First-principles data

In4Al2NP5 (Pm), neutral P interstitial, 24-atom cell by PBEsol (remark: doubtful: the cell isn't fully relaxed) => computed energy gap between occupied and unoccupied states 0.000 eV